With r2SCAN+rVV10, we obtain for MnFeAuC (P2/m, No. 10) (remark: doubtful: it includes the strain energy of another functional's geometry) a ΔH_mix relative to Mn₂AuC (R3̄m) and Fe₂AuC (R3̄m) of 2.919 meV atom⁻¹.